- orthorhombic MgCd intermetallic in Amm2: PBE near-Fermi-level density of states (DOS, window half-width ≈ 0.4 eV) 0.275 states/eV per atom